Calculated properties

- underdense amorphous InGaZnO$_4$ of density 5.24 g/cm³, O atom (bonded to 2 In and 2 Zn at 1.92 to 2.42 Å), undefected host, quenched structure no. 1: HSE06 on r²SCAN geometries (remark: such values missed their lab check; a learned potential made the glass) oxygen-17 quadrupolar coupling C_Q -3.40 MHz